Formula  Symmetry  Theory  Result
KLiFe2Cl8  C2/m  r²SCAN+U+rVV10  net spin moment 0.0 Bohr magnetons per atom
SnNi4Hf  F-43m, cubic  r2SCAN meta-GGA  net spin moment 0.1 Bohr magnetons per atom
SmI3O9  P21/c, monoclinic  r2SCAN meta-GGA  C11 72.3 GPa; C12 26.5 GPa; C13 15.9 GPa; C22 52.5 GPa; C23 9.7 GPa; C33 81.0 GPa
Cs2UI5Cl  I4mm  r²SCAN+U  dNN(U–Cl) 2.58 Å; dNN(U–I) 3.00 Å; dNN(Cs–I) 4.18 Å
CoPt3  P4/mmm  r2SCAN meta-GGA  absorptive part ε2 of the interband dielectric function averaged from 800 to 2500 nm 56
Y3CoGa3Sn2  P-62m  r2SCAN meta-GGA  avg. Bader charge (Y) 1.58 e; avg. Bader charge (Co) -0.82 e; avg. Bader charge (Ga) -0.35 e; avg. Bader charge (Sn) -1.42 e
Hg2IBr  I4mm, tetragonal  r²SCAN+rVV10  avg. Bader charge (Hg) 0.38 e; avg. Bader charge (I) -0.28 e; avg. Bader charge (Br) -0.48 e
Ba3B2O6  C2/m, monoclinic  r2SCAN meta-GGA  hydrostatic bulk modulus 52.6 GPa
TiCr3Na3Se8  R-3m, rhombohedral  r2SCAN meta-GGA  avg. Bader charge (Na) 0.86 e; avg. Bader charge (Cr) 1.29 e; avg. Bader charge (Ti) 1.79 e; avg. Bader charge (Se) -1.03 e
CoFe3Ti4  Pmmm, orthorhombic  r2SCAN meta-GGA  magnetisation μ0M 0.13 T; spin polarization of the density of states at the Fermi level 49 %
CdMgS2  Pna21, orthorhombic  r²SCAN shifted to the HSE06 gap  direct absorption onset at α = 1 μm⁻¹ 3.34 eV; computed absorption onset relative to the band gap 0.02 eV; direct absorption onset at α = 10 μm⁻¹ 4.32 eV; α_direct at λ = 589 nm 0.00 per μm; ideal solar cell efficiency for a 0.5 μm thick absorber with direct absorption only 2.0 %
K2SmMoO8P  Ibca, orthorhombic  r2SCAN meta-GGA  potassium 3p occupation number per atom 6.0; occupied K 3p band center relative to the valence band maximum -11.10 eV; samarium 5d occupation number per atom 1.2; occupied Sm 5d band center relative to the valence band maximum -2.89 eV; molybdenum 4d occupation number per atom 3.4; occupied Mo 4d band center relative to the valence band maximum -3.50 eV